Computed values

When a nearest-neighbor N(C)–N(i) pair in 4H-carborundum (ground-state configuration in each charge state) is calculated with DFT-HSE06 (remark: the pair may not be bound; not checked against measurements), the lowest diagonal component of the elastic dipole tensor in its principal axes, for charge state +2 and a Fermi level at the valence band edge (positive if it swells the crystal) is 2.5 eV, the intermediate principal double-force moment of the defect (elastic dipole, positive = expansive), charge +2, Fermi level at the top of the valence band is 7.0 eV and the largest eigenvalue of the defect force-dipole tensor at charge +2, with the Fermi level at the valence band edge (positive when the defect expands the lattice) is 23.2 eV. We ran DFT-r2SCAN on a nearest-neighbor Fe(Ga)–O(N) pair in wurtzite gallium mononitride (P6_3mc, no. 186) (ground-state configuration in each charge state) (remark: not checked against measurements) and found that its lowest eigenvalue of the elastic dipole tensor in charge state 0 (positive for lattice expansion) is 2.0 eV, its median of the three elastic dipole tensor eigenvalues for the defect with charge 0 (positive when the crystal tends to expand) is 3.4 eV and its largest principal value of the elastic dipole tensor in charge state 0 (positive for lattice expansion) is 3.7 eV. When a nearest-neighbor Be(C)–V(C) pair in diamond (carbon) (ground-state configuration in each charge state) is calculated with DFT-HSE06, the lowest diagonal component of the elastic dipole tensor in its principal axes, for charge state -1 and a Fermi level at the valence band edge (positive if it swells the crystal) is -15.8 eV, the intermediate principal double-force moment of the defect (elastic dipole, positive = expansive), charge -1, Fermi level at the top of the valence band is 6.1 eV and the largest eigenvalue of the defect force-dipole tensor at charge -1, with the Fermi level at the valence band edge (positive when the defect expands the lattice) is 16.7 eV. When a nearest-neighbor Hf(Al)–Zr(Al) pair in wurtzite aluminium nitride (P6_3mc, no. 186) (ground-state configuration in each charge state) is calculated with DFT-r2SCAN (remark: not checked against measurements), the lowest eigenvalue of the elastic dipole tensor in charge state 0 (positive for lattice expansion) is 12.4 eV, the median of the three elastic dipole tensor eigenvalues for the defect with charge 0 (positive when the crystal tends to expand) is 29.3 eV and the largest principal value of the elastic dipole tensor in charge state 0 (positive for lattice expansion) is 30.4 eV. When a nearest-neighbor N(O)–N(O) pair in bixbyite scandium(III) oxide (ground-state configuration in each charge state) is calculated with DFT-r2SCAN (remark: the supercell may bias an open shell's anisotropy; not checked against measurements), the lowest diagonal component of the elastic dipole tensor in its principal axes, for charge state +2 and a Fermi level at the valence band edge (positive if it swells the crystal) is 1.1 eV, the intermediate principal double-force moment of the defect (elastic dipole, positive = expansive), charge +2, Fermi level at the top of the valence band is 8.4 eV and the largest eigenvalue of the defect force-dipole tensor at charge +2, with the Fermi level at the valence band edge (positive when the defect expands the lattice) is 13.0 eV. When a nearest-neighbor W(Hf)–V(O) pair in ordered Hf0.5Zr0.5O2 (Pc, no. 7) (ordered alloy, lowest-energy configuration for each charge state) is calculated with DFT-HSE06 (remark: the spin is unsure; not checked against measurements), the lowest diagonal component of the elastic dipole tensor in its principal axes, for charge state +2 and a Fermi level at the valence band edge (positive if it swells the crystal) is -12.7 eV, the intermediate principal double-force moment of the defect (elastic dipole, positive = expansive), charge +2, Fermi level at the top of the valence band is -9.6 eV and the largest eigenvalue of the defect force-dipole tensor at charge +2, with the Fermi level at the valence band edge (positive when the defect expands the lattice) is 0.7 eV. We ran DFT-PBEsol on Ni(i) in cuprite dicopper oxide (at the energy minimum of the migration path) (remark: a rival form or path lies close; not checked against measurements) and found that its lowest eigenvalue of the elastic dipole tensor in charge state 0 (positive for lattice expansion) is -2.1 eV, its median of the three elastic dipole tensor eigenvalues for the defect with charge 0 (positive when the crystal tends to expand) is -0.5 eV and its largest principal value of the elastic dipole tensor in charge state 0 (positive for lattice expansion) is 3.3 eV. We ran DFT-HSE06 on a nearest-neighbor Be(Al)–Be(Al) pair in zinc blende aluminium arsenide (ground-state configuration in each charge state) (remark: the pair may not be bound; not checked against measurements) and found that its lowest diagonal component of the elastic dipole tensor in its principal axes, for charge state -2 and a Fermi level at the valence band edge (positive if it swells the crystal) is -10.1 eV, its intermediate principal double-force moment of the defect (elastic dipole, positive = expansive), charge -2, Fermi level at the top of the valence band is -10.0 eV and its largest eigenvalue of the defect force-dipole tensor at charge -2, with the Fermi level at the valence band edge (positive when the defect expands the lattice) is -9.9 eV. We ran DFT-HSE06 on In(i) in α-calcium difluoride (at the energy minimum of the migration path) (remark: depends on the cell's size; a rival form or path lies close; not checked against measurements) and found that its lowest diagonal component of the elastic dipole tensor in its principal axes, for charge state +1 and a Fermi level at the valence band edge (positive if it swells the crystal) is 16.2 eV, its intermediate principal double-force moment of the defect (elastic dipole, positive = expansive), charge +1, Fermi level at the top of the valence band is 16.2 eV and its largest eigenvalue of the defect force-dipole tensor at charge +1, with the Fermi level at the valence band edge (positive when the defect expands the lattice) is 18.3 eV. When a nearest-neighbor F(O)–In(Hf) pair in baddeleyite-type hafnium dioxide (ground-state configuration in each charge state) is calculated with DFT-r2SCAN (remark: not checked against measurements), the lowest diagonal component of the elastic dipole tensor in its principal axes, for charge state -2 and a Fermi level at the valence band edge (positive if it swells the crystal) is 6.4 eV, the intermediate principal double-force moment of the defect (elastic dipole, positive = expansive), charge -2, Fermi level at the top of the valence band is 9.5 eV and the largest eigenvalue of the defect force-dipole tensor at charge -2, with the Fermi level at the valence band edge (positive when the defect expands the lattice) is 14.3 eV. We ran DD-r²SCAN on a nearest-neighbor Be(B)–Be(B) pair in cubic boron nitride (ground-state configuration in each charge state) (remark: not checked against measurements) and found that its lowest diagonal component of the elastic dipole tensor in its principal axes, for charge state -1 and a Fermi level at the valence band edge (positive if it swells the crystal) is 6.0 eV, its intermediate principal double-force moment of the defect (elastic dipole, positive = expansive), charge -1, Fermi level at the top of the valence band is 17.4 eV and its largest eigenvalue of the defect force-dipole tensor at charge -1, with the Fermi level at the valence band edge (positive when the defect expands the lattice) is 19.3 eV. When a nearest-neighbor V(Te)–V(Te) pair in sphalerite zinc telluride (ground-state configuration in each charge state) is calculated with DD-r²SCAN (remark: the pair may not be bound; not checked against measurements), the lowest diagonal component of the elastic dipole tensor in its principal axes, for charge state +4 and a Fermi level at the valence band edge (positive if it swells the crystal) is 21.2 eV, the intermediate principal double-force moment of the defect (elastic dipole, positive = expansive), charge +4, Fermi level at the top of the valence band is 22.2 eV and the largest eigenvalue of the defect force-dipole tensor at charge +4, with the Fermi level at the valence band edge (positive when the defect expands the lattice) is 22.6 eV. We ran DFT-r2SCAN on Pt(i) in rutile tin(IV) oxide (at the energy minimum of the migration path) (remark: not checked against measurements) and found that its lowest diagonal component of the elastic dipole tensor in its principal axes, for charge state +2 and a Fermi level at the valence band edge (positive if it swells the crystal) is 7.8 eV, its intermediate principal double-force moment of the defect (elastic dipole, positive = expansive), charge +2, Fermi level at the top of the valence band is 19.1 eV and its largest eigenvalue of the defect force-dipole tensor at charge +2, with the Fermi level at the valence band edge (positive when the defect expands the lattice) is 27.7 eV. We ran DFT-HSE06 on a nearest-neighbor La(Zr)–H(i) pair in zircon (ZrSiO4) (ground-state configuration in each charge state) (remark: the supercell may bias an open shell's anisotropy; not checked against measurements) and found that its lowest diagonal component of the elastic dipole tensor in its principal axes, for charge state +2 and a Fermi level at the valence band edge (positive if it swells the crystal) is 23.1 eV, its intermediate principal double-force moment of the defect (elastic dipole, positive = expansive), charge +2, Fermi level at the top of the valence band is 27.3 eV and its largest eigenvalue of the defect force-dipole tensor at charge +2, with the Fermi level at the valence band edge (positive when the defect expands the lattice) is 38.4 eV. We ran DFT-HSE06 on a nearest-neighbor Zn(In)–V(In) pair in cubic indium sesquioxide (ground-state configuration in each charge state) (remark: the supercell may bias an open shell's anisotropy; not checked against measurements) and found that its lowest diagonal component of the elastic dipole tensor in its principal axes, for charge state -1 and a Fermi level at the valence band edge (positive if it swells the crystal) is -6.6 eV, its intermediate principal double-force moment of the defect (elastic dipole, positive = expansive), charge -1, Fermi level at the top of the valence band is 0.9 eV and its largest eigenvalue of the defect force-dipole tensor at charge -1, with the Fermi level at the valence band edge (positive when the defect expands the lattice) is 2.9 eV. When a nearest-neighbor Hf(Si)–K(i) pair in alpha-quartz silicon(IV) oxide (P3_221, no. 154) (ground-state configuration in each charge state) is calculated with DFT-HSE06 (remark: depends on the cell's size; not checked against measurements), the lowest diagonal component of the elastic dipole tensor in its principal axes, for charge state +1 and a Fermi level at the valence band edge (positive if it swells the crystal) is 3.1 eV, the intermediate principal double-force moment of the defect (elastic dipole, positive = expansive), charge +1, Fermi level at the top of the valence band is 9.2 eV and the largest eigenvalue of the defect force-dipole tensor at charge +1, with the Fermi level at the valence band edge (positive when the defect expands the lattice) is 17.7 eV. We ran DFT-r2SCAN on a nearest-neighbor Nb(Zr)–V(Zr) pair in m-zirconium oxide (ground-state configuration in each charge state) (remark: the supercell may bias an open shell's anisotropy; not checked against measurements) and found that its lowest diagonal component of the elastic dipole tensor in its principal axes, for charge state -4 and a Fermi level at the valence band edge (positive if it swells the crystal) is 2.1 eV, its intermediate principal double-force moment of the defect (elastic dipole, positive = expansive), charge -4, Fermi level at the top of the valence band is 5.3 eV and its largest eigenvalue of the defect force-dipole tensor at charge -4, with the Fermi level at the valence band edge (positive when the defect expands the lattice) is 19.9 eV. We ran DFT-HSE06 on B on Si's site next to Y on Hf's site in HfSiO4 (I41/amd) (in its lowest form at each charge) (remark: not checked against measurements) and found that its lowest eigenvalue of the elastic dipole tensor in charge state 0 (positive for lattice expansion) is 4.3 eV, its median of the three elastic dipole tensor eigenvalues for the defect with charge 0 (positive when the crystal tends to expand) is 9.0 eV and its largest principal value of the elastic dipole tensor in charge state 0 (positive for lattice expansion) is 12.3 eV. When a nearest-neighbor Be(Ga)–Cl(O) pair in β-gallia (ground-state configuration in each charge state) is calculated with DD-r²SCAN (remark: the spin is unsure; not checked against measurements), the lowest diagonal component of the elastic dipole tensor in its principal axes, for charge state +2 and a Fermi level at the valence band edge (positive if it swells the crystal) is -5.9 eV, the intermediate principal double-force moment of the defect (elastic dipole, positive = expansive), charge +2, Fermi level at the top of the valence band is 4.7 eV and the largest eigenvalue of the defect force-dipole tensor at charge +2, with the Fermi level at the valence band edge (positive when the defect expands the lattice) is 17.0 eV. We ran DFT-HSE06 on a nearest-neighbor Hf(Al)–V(La) pair in rhombohedral perovskite lanthanum aluminum oxide (ground-state configuration in each charge state) (remark: rough, as the host's stress is far from linear; not checked against measurements) and found that its lowest diagonal component of the elastic dipole tensor in its principal axes, for charge state -2 and a Fermi level at the valence band edge (positive if it swells the crystal) is 12.3 eV, its intermediate principal double-force moment of the defect (elastic dipole, positive = expansive), charge -2, Fermi level at the top of the valence band is 18.9 eV and its largest eigenvalue of the defect force-dipole tensor at charge -2, with the Fermi level at the valence band edge (positive when the defect expands the lattice) is 21.0 eV. When a nearest-neighbor S(Ge)–Sn(Ge) pair in diamond-cubic germanium (Fd-3m, no. 227) (ground-state configuration in each charge state) is calculated with DD-r²SCAN, the lowest eigenvalue of the elastic dipole tensor in charge state 0 (positive for lattice expansion) is 0.7 eV, the median of the three elastic dipole tensor eigenvalues for the defect with charge 0 (positive when the crystal tends to expand) is 3.0 eV and the largest principal value of the elastic dipole tensor in charge state 0 (positive for lattice expansion) is 14.3 eV. When a nearest-neighbor Se(Si)–Sn(Si) pair in diamond cubic elemental silicon (Fd-3m, no. 227) (ground-state configuration in each charge state) is calculated with DFT-r2SCAN, the lowest eigenvalue of the elastic dipole tensor in charge state 0 (positive for lattice expansion) is 5.9 eV, the median of the three elastic dipole tensor eigenvalues for the defect with charge 0 (positive when the crystal tends to expand) is 10.7 eV and the largest principal value of the elastic dipole tensor in charge state 0 (positive for lattice expansion) is 10.7 eV. When K(i) in bromellite (beryllium monoxide) (at the energy minimum of the migration path) is calculated with DFT-PBEsol (remark: not checked against measurements), the lowest diagonal component of the elastic dipole tensor in its principal axes, for charge state +1 and a Fermi level at the valence band edge (positive if it swells the crystal) is 30.3 eV, the intermediate principal double-force moment of the defect (elastic dipole, positive = expansive), charge +1, Fermi level at the top of the valence band is 33.1 eV and the largest eigenvalue of the defect force-dipole tensor at charge +1, with the Fermi level at the valence band edge (positive when the defect expands the lattice) is 39.5 eV. When interstitial Pd in alpha-Al2O3 (R-3c) (in the lowest form on its migration path) is calculated with DFT-r2SCAN (remark: the supercell may bias an open shell's anisotropy; not checked against measurements), the lowest diagonal component of the elastic dipole tensor in its principal axes, for charge state +2 and a Fermi level at the valence band edge (positive if it swells the crystal) is 19.6 eV, the intermediate principal double-force moment of the defect (elastic dipole, positive = expansive), charge +2, Fermi level at the top of the valence band is 19.6 eV and the largest eigenvalue of the defect force-dipole tensor at charge +2, with the Fermi level at the valence band edge (positive when the defect expands the lattice) is 46.1 eV.